- clean (010)-oriented NiSi surface (Pnma convention, b shorter than a and c), surface Ni atom (bonded to 4 Si, and to Si of the adsorbate; level with the adsorbate-free surface's top heavy atom) beside reacted SiF2 (split into FSi (on Ni and Si) and F (on Si)), coverage 0.89 per nm²: PBEsol ΔSCF on r²SCAN+rVV10 geometries (remark: its lab check passed, but had no case like this; the thin slab distorts; the surface is metastable, as it has a lower form; its calibration, in a metal, may not carry over; other products may be lower) Ni 2p3/2 XPS peak position on a Fermi-referenced binding-energy scale calibrated with one measured line 853.28 eV
- bare NiAl(110), surface Ni atom (bonded to 6 Al and 4 Ni, and to N of the adsorbate; 0.2 Å below the adsorbate-free surface's top heavy atom) beside intact adsorbed Co(CO)3(NO), coverage 1.08 per nm²: RPBE ΔSCF on r²SCAN+rVV10 geometries (remark: its lab check passed, but had no case like this) Ni 2p3/2 XPS peak position on a Fermi-referenced binding-energy scale calibrated with one measured line 853.03 eV, Ni 2p3/2 binding energy shift relative to the substrate peak 0.16 eV